[DFT (PBEsol)] MgCdHg2Se4 (R3m, rhombohedral): elastic tensor component C44 = 12.66 GPa, Poisson's ratio (Voigt–Reuss–Hill average) = 0.369, longitudinal wave speed c_L in a polycrystal = 3.322 km s⁻¹, shear sound speed (polycrystalline) = 1.514 km s⁻¹, Debye temperature Θ_D from the average sound velocity = 167.1 K
[PET-MAD-S 1.6 (machine-learned potential)] WTiO4 (I41md): elastic tensor component C44 = 119.5 GPa, Poisson's ratio (Voigt–Reuss–Hill average) = 0.325, longitudinal wave speed c_L in a polycrystal = 7.144 km s⁻¹, shear sound speed (polycrystalline) = 3.635 km s⁻¹, Debye temperature Θ_D from the average sound velocity = 547.4 K